Computed values

Calculations on Ca(N3)2 in Fddd with DFT-HSE06 (remark: without LO-TO splitting) yield a highest phonon wavenumber at q = 0 (without LO–TO splitting) of 2229 1/cm.
With DFT-r2SCAN, we obtain for Y2Ti3MoO12 in P21/c (remark: without LO-TO splitting) a highest phonon wavenumber at q = 0 (without LO–TO splitting) of 903 1/cm.
Calculations on tetragonal KAu<sub>2</sub>P in P4/nmm, no. 129 with r2SCAN+rVV10 (remark: without LO-TO splitting) yield a highest phonon wavenumber at q = 0 (without LO–TO splitting) of 307 1/cm.
Calculations on trigonal Cs<sub>8</sub>Hf<sub>4</sub>AsF<sub>21</sub> in P321, no. 150 with DFT-r2SCAN (remark: without LO-TO splitting) yield a highest phonon wavenumber at q = 0 (without LO–TO splitting) of 579 1/cm.
Calculations on rhombohedral Cs<sub>4</sub>MgGe<sub>3</sub>Cl<sub>12</sub> in R3m, no. 160 with r2SCAN+rVV10 (remark: without LO-TO splitting) yield a highest phonon wavenumber at q = 0 (without LO–TO splitting) of 305 1/cm.
With r2SCAN+rVV10, we obtain for monoclinic NaYHgS<sub>3</sub> in P2<sub>1</sub>/m, no. 11 (remark: without LO-TO splitting) a highest phonon wavenumber at q = 0 (without LO–TO splitting) of 389 1/cm.
Calculations on orthorhombic K<sub>2</sub>CdSn<sub>4</sub> in Imm2, no. 44 with r2SCAN+rVV10 (remark: without LO-TO splitting) yield a highest phonon wavenumber at q = 0 (without LO–TO splitting) of 178 1/cm.
With DFT-r2SCAN, we obtain for VReO6 in R3 (remark: without LO-TO splitting) a highest phonon wavenumber at q = 0 (without LO–TO splitting) of 1027 1/cm.
With DFT-HSE06, we obtain for tetragonal Na<sub>2</sub>Pd(CN)<sub>4</sub> in I4<sub>1</sub>/a, no. 88 (remark: without LO-TO splitting) a highest phonon wavenumber at q = 0 (without LO–TO splitting) of 2268 1/cm.
With DFT-r2SCAN, we obtain for rhombohedral RbNa<sub>3</sub>Mg<sub>4</sub>F<sub>12</sub> in R3, no. 146 (remark: without LO-TO splitting) a highest phonon wavenumber at q = 0 (without LO–TO splitting) of 548 1/cm.
With DFT-r2SCAN, we obtain for elpasolite-type K<sub>2</sub>NaGaF<sub>6</sub> in Fm-3m, no. 225 (remark: without LO-TO splitting) a highest phonon wavenumber at q = 0 (without LO–TO splitting) of 559 1/cm.
With r2SCAN+rVV10, we obtain for Li2GeTe2 in Pmn21 (remark: without LO-TO splitting) a highest phonon wavenumber at q = 0 (without LO–TO splitting) of 403 1/cm.